Simulation summary

Sc2TaBC (space group C2, No. 5) was studied in vdW-DF-cx (remark: doubtful: it includes the strain energy of another functional's geometry), where its E_f equals -0.45 eV atom⁻¹.
Mg2Hg6SeSTe6 (space group Pm, No. 6) was studied in PBEsol, where its E_f equals -0.37 eV atom⁻¹.
HfTi3As2P2 (space group P3m1, No. 156) was studied in PBEsol, where its E_f equals -1.21 eV atom⁻¹.
Within HSE06, Li3ClI2 (space group Imm2, No. 44) is found to have an E_f of -1.59 eV atom⁻¹.
Within SCAN, a sheet of Sn4SSe7 (space group Cm) (1 layer) (remark: doubtful: it includes the strain energy of another functional's geometry) is found to have an E_f of -0.35 eV atom⁻¹.
Within optPBE-vdW, La3NiIn3Ge2 (space group P-62m) (remark: doubtful: it includes the strain energy of another functional's geometry) is found to have an E_f of -0.64 eV atom⁻¹.
Within optPBE-vdW, MgLa2Cu2 (space group P4/mbm, No. 127) (remark: doubtful: it includes the strain energy of another functional's geometry) is found to have an E_f of -0.23 eV atom⁻¹.
WMo2Cr (space group P4/mmm) was studied in SevenNet-0 (machine-learned potential), where its E_f equals -0.02 eV atom⁻¹.